Calculated properties

PBEsol predicts that TiNbSi₄ [Amm2] has an average DOS within approximately ±0.2 eV of the Fermi level of 0.412 states/eV per atom.